Calculated properties

## orthorhombic Br1 O7 Pb4 (Imm2, #44), close pair
CHGNet 0.3.0 (machine-learned potential) results
pair interaction energy E_int (negative values indicate attraction): 0.882 eV